{"compound": "Mn₃Cu₄Au₂Al₃", "space_group": "#164", "method": "r2SCAN", "site magnetic moment (max.) [μ_B]": 3.86, "net magnetization [T]": 0.82, "modulus of the electron spin polarization P(EF) [%]": 23, "energy by which FM order is favored over the best competing order [meV per magnetic atom]": 50}
{"compound": "Na3Mg2Cd4P5", "space_group": "R-3m", "method": "r2SCAN", "E_form [eV per atom]": -0.43}
{"compound": "LuCuS₂", "space_group": "#156", "method": "HSEsol", "theoretical electronic band gap [eV]": 2.35}
{"compound": "Ba₃Ge₁₅Si₈", "space_group": "#131", "method": "r2SCAN", "density [g/cc]": 4.69, "formation energy ΔEcp relative to the most competing phases [meV atom⁻¹]": 137, "cohesive energy (E_coh) [eV per atom]": 3.99, "total density of states (TDOS) at EF [per eV per atom]": 0.68}
{"compound": "La₂Al₂Br", "space_group": "#166", "method": "PBE", "density [g/cc]": 4.93, "formation energy ΔEcp relative to the most competing phases [meV atom⁻¹]": -15, "cohesive energy (E_coh) [eV per atom]": 4.24, "total density of states (TDOS) at EF [per eV per atom]": 0.41}
{"compound": "YIrTe", "space_group": "#216", "method": "r2SCAN", "magnetization M [μB per atom]": 0.00}
{"compound": "defect chalcopyrite ZnGa₂S₄", "space_group": "#82", "method": "r2SCAN", "E_form [eV per atom]": -0.89}
{"compound": "vacancy-ordered double perovskite Cs₂PdI₆", "system": "gap: HSE06, wavelength: 589, thickness: 500", "method": "r2SCAN with independent particles and HSE06's gap", "IPA optical dielectric constant": 6.85}
{"compound": "Zr₄PbBi", "space_group": "#107", "method": "r2SCAN", "magnetization M [μB per atom]": 0.00}
{"compound": "Pd3H2", "space_group": "P-3m1", "method": "PBEsol", "density [g/cc]": 11.00, "total density of states (TDOS) at EF [per eV per atom]": 0.31}
{"compound": "ordered HfSnSe₂.₅S₀.₅", "space_group": "#31", "method": "r2SCAN", "E_form [eV per atom]": -1.14}
{"compound": "Mn₃Cr₂S₈", "space_group": "#44", "method": "r2SCAN+rVV10", "E_form [eV per atom]": -0.94}
{"compound": "K₄CuNiS₄", "space_group": "#2", "method": "r2SCAN", "theoretical lowest direct bandgap [eV]": 0.24}
{"compound": "Cu2InAlS4", "space_group": "I-4", "method": "HSE06", "theoretical lowest direct bandgap [eV]": 2.07}
{"compound": "Nb₂CrB₆", "space_group": "#191", "method": "r2SCAN", "density [g/cc]": 6.33, "cohesive energy (E_coh) [eV per atom]": 6.58, "total density of states (TDOS) at EF [per eV per atom]": 0.24}
{"compound": "LaRhTe", "space_group": "#160", "method": "r2SCAN", "magnetization M [μB per atom]": 0.00}